DFT results

RPBE at r2SCAN's lattice gives substitutional beryllium on the silicon site in 4H-SiC (4H polytype, charge -2, C3v symmetry, local vibrational mode: the 3rd highest of 3, mostly of atoms other than the defect's Be, 2-fold degenerate, in a phonon gap) (remark: its lab check passed, but had no case like this) a wave number within the harmonic approximation of 668 cm-1.
HSE gives Mo on Zn's site in zinc-blende ZnSe (F-43m) a highest stable charge q of 2 e and a q_min (lowest stable charge state) of 0.00 e.
HSE predicts that Re on Al's site in Al8SbAs7 (F-43m) (an ordered alloy, on the 16e site with 3 As + 1 Sb neighbours at a mean 2.49 Å) (remark: spin-orbit coupling matters here, and is left out; less sure for a partly filled d or f shell) has a charge-state transition level (+1/0) referenced to the VBM of 0.65 eV and a charge-state transition level (+1/0) under the CBM of 1.01 eV.
r²SCAN predicts that an O atom (bonded to 1 In, 1 Ga and 1 Zn; 3.00 Å from the defect) at interstitial H (charge -1; as H on metal; nearest metals Ga at 1.6 Å, Zn at 1.8 Å, Ga at 2.9 Å, Ga at 3.2 Å and In at 3.4 Å) in amorphous 3:2:1 indium-gallium-zinc oxide (remark: such values missed their lab check; a learned potential made the glass; usually not the lowest form at this charge) has a ¹⁷O NMR quadrupolar coupling parameter C_Q of 5.48 MHz and a ηQ of 0.81.
rev-vdW-DF2 predicts that the reaction MoH2Cp2* → MoH2(Cp)* + (Cp)* on Mo(110) precovered with 11.4 O per nm² (1.75 nm² cell) (remark: this method missed its lab check on clean surfaces' barriers; an adsorbate's ring lies on the surface, and has nearly left its metal; the layer has a lower arrangement that the search missed; the barrier may be far too high, as the path may not begin at the reactant's lowest pose; the saddle has no imaginary mode on a rigid slab; the layer rearranges into a higher form than its reference, and a lower one may exist) has an Ea from the adsorbed reactant of 0.79 eV.
RPBE predicts that Si (No. 194) (hexagonal-diamond structure, in tension along [2-1-10], other stresses relaxed) (remark: not checked against measurements) has an engineering tensile strain at peak stress of 22.5 %.
HSE gives a Si dangling bond (backed by one Ge, one O and one Si) near the interface of HfO2/SiO2 on Si0.75Ge0.25(001) strained to Si (0.6 Å into the Si0.75Ge0.25 from interface 1, the upper (001) face of Si0.75Ge0.25 against SiO2, total charge 0, reaction: Si-H + H2S → Si-SH + H2) (remark: one path at one site in one model; an end point may not be fully relaxed; not checked against measurements) an energy of the transition state with respect to a lone neutral passivated site and a free H2S molecule of 2.78 eV.
DD-r2SCAN predicts that substitutional rhenium on the tin site in tetragonal rutile SnO2 (spin-polarized, total moment 0 μB at charge state +3 and 1 μB at charge state +2) (remark: such values missed their lab check) has an energy released on relaxing charge state +3 from the equilibrium geometry of charge state +2 to its own of 0.95 eV, an electron–phonon coupling strength (Huang–Rhys factor) in charge state +3, from the geometry of charge state +2 of 24, an effective phonon energy ħΩ in charge state +3, along the +3/+2 configuration coordinate of 33 meV, an energy released on relaxing charge state +2 from the equilibrium geometry of charge state +3 to its own of 0.99 eV, an electron–phonon coupling strength (Huang–Rhys factor) in charge state +2, from the geometry of charge state +3 of 25 and an effective phonon energy ħΩ in charge state +2, along the +3/+2 configuration coordinate of 34 meV.
transition-state theory on rev-vdW-DF2//r2SCAN+rVV10 predicts that the reaction N-ZrCl3* + NH3 + NH3 → N-ZrCl2(NH2)* + NH3·HCl (co-reactant's ligand exchange; following N-H* + ZrCl4 → N-ZrCl3* + HCl; the grafted Zr is bonded to one N and three NH2 of the surface) on β-Si3N4(0001) surface with 6.0 NH2/nm² and 6.0 NH/nm² (1.50 nm² simulation cell) (remark: r2SCAN+rVV10 missed its lab check on barriers; the products lie above the transition state; this method's largest rise lies between other states) has a log10 of the rate coefficient in s⁻¹ for crossing the barrier out of the adsorbed state at 100 °C of 1.7, a log10 of the rate coefficient in s⁻¹ for crossing the barrier out of the adsorbed state at 200 °C of 3.5, a log10 of the rate coefficient in s⁻¹ for crossing the barrier out of the adsorbed state at 300 °C of 4.6 and a log10 of the rate coefficient in s⁻¹ for crossing the barrier out of the adsorbed state at 400 °C of 5.4.
rev-vdW-DF2 predicts that Ir(acac)3* ⟶ Ir(CH3C(O)CC(CH3)O)(acac)2* + H* over Ir(111) at a precoverage of 3.1 C2H5 nm⁻² (1.61 nm² cell, acac: acetylacetonate) (remark: this method missed its lab check on clean surfaces' barriers; the barrier may be too high, as the path starts above the reactants' lowest state) has an Ea from the adsorbed reactant of 0.71 eV and a transition-state energy relative to that on the clean surface, both referenced to the gas phase of 1.12 eV.
HISS gives Ge substituting for Hf near the a-HfO2/a-InGaZn4O7 interface (z = 1.1 Å into a-HfO2 (z = 0 at interface 1), bonding neighbors: 5 O) (remark: one site in one model; includes a wider rearrangement of the stack; involves a charge at which the stack's own anions bond to each other; the same calculation in HSE06 missed its lab check) a Fermi level above the amorphous InGaZn4O7 VBM at which charge states +2 and 0 have equal formation energy of 1.67 eV.
ωB97X-D3(BJ) predicts that gaseous YCl2(NiPr2)⁻ (doublet, rearranged, anion of: dichloro(diisopropylamido)yttrium) has a Hirshfeld partial charge on yttrium of 0.18 e, a Hirshfeld charge q(Cl) per atom of -0.40 e, a Hirshfeld spin density on Y of 0.89 and a per-atom Cl Hirshfeld spin population of 0.02.